Simulation summary

bare (10-10) β-Si3N4, surface N atom (bonded to 3 Si; 2.0 Å below the adsorbate-free surface's top heavy atom) beside reacted acetic acid (split into C2H3O2 (on Si) and H (on N)), surface concentration Γ = 0.76 nm⁻² | HSE06 ΔSCF on r2SCAN+rVV10 geometries (remark: its lab check passed, but had no case like this; other products may be lower) | EB(N 1s) (adsorbate-free surface E_vac = 0, calibrated to one experimental line) 403.20 eV | XPS chemical shift of N 1s from the substrate component -0.39 eV
clean monoclinic HfO2(-111) slab, N atom (in C8H24N4Ta; bonded to 2 C and Ta; N-C 1.46 Å, N-Ta 1.99 Å) of the adsorbed product of the step Ta(NMe2)5 → Ta(NMe2)4* + NMe2*, surface concentration Γ = 0.76 nm⁻² | PBEsol ΔSCF on r2SCAN+rVV10 geometries (remark: its lab check passed, but had no case like this; the product may have lower forms) | EB(N 1s) (adsorbate-free surface E_vac = 0, calibrated to one experimental line) 403.95 eV
α-quartz SiO2(0001) with 9.7 geminal silanols per nm², N atom (in C4H12N, which has no bond to the surface; bonded to 2 H and 2 C; donating 2 H bonds to O) of reacted HNEt2 (turned into C4H12N (with H from the slab, with no bond to the surface)), coverage 0.70 per nm² | PBEsol ΔSCF on r2SCAN+rVV10 geometries (remark: its lab check passed, but had no case like this; other products may be lower) | EB(N 1s) (adsorbate-free surface E_vac = 0, calibrated to one experimental line) 406.70 eV